{"formula": "SiCl₄ on the bare nickel (111) surface", "case": "coverage 1.20 per nm², intact", "xc": "r2SCAN+rVV10", "remark": "this method missed its lab check; at best metastable, as a reacted form is lower in r2SCAN+rVV10", "electronic adsorption energy ΔE_ads, exothermic negative [eV]": -0.57}
{"formula": "Si₀.₅Ge₀.₅(100) with OH on each dimer's Si and H on its Ge, on alternate sides of the row, with adsorbed CF₂", "case": "coverage 0.82 per nm², intact", "xc": "RPBE-D3//r2SCAN+rVV10", "remark": "not checked against measurements; one random arrangement of the alloy; at best metastable, as a reacted form is lower in r2SCAN+rVV10", "electronic adsorption energy ΔE_ads, exothermic negative [eV]": -0.51}
{"formula": "H₂O on amorphous Si₂N₂O with 1.7 NH₂/nm², 3.4 OH/nm² and 3.4 NH/nm²", "case": "coverage 0.85 per nm², intact", "xc": "rev-vdW-DF2//r2SCAN+rVV10", "remark": "not checked against measurements; one small patch, and a learned potential made the glass; the surface is metastable, as it has a lower form", "electronic adsorption energy ΔE_ads, exothermic negative [eV]": -0.83}
{"formula": "SiMe4 adsorbed on a free sheet of graphene", "case": "coverage 0.77 per nm², intact", "xc": "r2SCAN+rVV10 in VASP", "remark": "not checked against measurements", "electronic adsorption energy ΔE_ads, exothermic negative [eV]": -0.33}
{"formula": "Hf(MeCp)2Me(OMe) adsorbed on TiN(111), with a full layer of O in the places of the next N, and H on one O in three", "case": "coverage 0.62 per nm², intact", "xc": "vdW-DF2", "remark": "not checked against measurements; an idealized termination", "electronic adsorption energy ΔE_ads, exothermic negative [eV]": -1.09}
{"formula": "adsorbed H₂O on Si-terminated Mo₃Si(110)", "xc": "RPBE//rev-vdW-DF2", "remark": "the same calculation in rev-vdW-DF2 missed its lab check", "adsorbate binding energy (negative = attractive) [eV]": -0.20}
{"formula": "tricarbonyl(2,3-dimethylbutadiene)ruthenium adsorbed on W(110), with half a layer of O in threefold hollows (2×1)", "case": "coverage 0.88 per nm², intact", "xc": "vdW-DF2", "remark": "not checked against measurements; at best metastable, as a reacted form is lower in r2SCAN+rVV10", "electronic adsorption energy ΔE_ads, exothermic negative [eV]": 0.15}
{"formula": "NH₃ adsorbed on clean Ge(100)-(2×2), primitive cell, buckled dimers", "case": "coverage 0.78 per nm², intact", "xc": "rev-vdW-DF2//r2SCAN+rVV10", "remark": "the same calculation in r2SCAN+rVV10 missed its lab check", "electronic adsorption energy ΔE_ads, exothermic negative [eV]": -1.00}
{"formula": "O₃ adsorbed on hydroxylated anatase TiO₂(001) with 4.7 × 10¹⁴ terminal OH per cm²", "case": "coverage 0.78 per nm², intact", "xc": "rev-vdW-DF2//r2SCAN+rVV10", "remark": "not checked against measurements; the real surface's reconstruction is left out", "electronic adsorption energy ΔE_ads, exothermic negative [eV]": -0.26}
{"formula": "BuNH2 adsorbed on bare RuO2(110)", "case": "coverage 0.85 per nm², intact", "xc": "vdW-DF2", "remark": "the same calculation in r2SCAN+rVV10 missed its lab check", "electronic adsorption energy ΔE_ads, exothermic negative [eV]": -2.11}
{"formula": "H2 adsorbed on Rh(111) precovered with 13.9 H per nm²", "case": "1.01 nm² cell", "xc": "optB88-vdW//rev-vdW-DF2", "remark": "the same calculation in rev-vdW-DF2 missed its lab check on clean surfaces", "adsorbate binding energy (negative = attractive) [eV]": -0.10}
{"formula": "TiCl4 adsorbed on zinc-blende ZnS(110), with one H2S for each top Zn, a third of them split into SH and H", "case": "coverage 0.82 per nm², intact", "xc": "rev-vdW-DF2//r2SCAN+rVV10", "remark": "not checked against measurements", "electronic adsorption energy ΔE_ads, exothermic negative [eV]": -0.54}
{"formula": "acetylacetone (enol) adsorbed on α-cristobalite SiO2(101) with 4.9 F per nm²", "case": "coverage 0.61 per nm², intact", "xc": "ωB97M-V//r2SCAN+rVV10", "remark": "not checked against measurements", "electronic adsorption energy ΔE_ads, exothermic negative [eV]": -0.59}
{"formula": "MoO₂Cl₂* on Si-precovered Mo(110), 10.7 Si nm⁻²", "case": "1.12 nm² cell", "xc": "r2SCAN+rVV10//rev-vdW-DF2", "remark": "the same calculation in rev-vdW-DF2 missed its lab check on clean surfaces; an adsorbed state may be short-lived", "adsorbate binding energy (negative = attractive) [eV]": -2.71}
{"formula": "Al(CH₃CH(CH₂)CH₃)2F(ads) on aluminum/rhodium-terminated RhAl(110)", "xc": "RPBE//rev-vdW-DF2", "remark": "the same calculation in rev-vdW-DF2 missed its lab check", "adsorbate binding energy (negative = attractive) [eV]": -0.33, "ΔE_form (ref. Al(s), CH₄(g), HF(g), H₂(g)) [eV]": 4.71}
{"formula": "CHF₃/Si(111):H, with each top-layer Si bonded to a single H", "case": "coverage 0.87 per nm², intact", "xc": "rev-vdW-DF2//r2SCAN+rVV10", "remark": "not checked against measurements", "electronic adsorption energy ΔE_ads, exothermic negative [eV]": -0.12}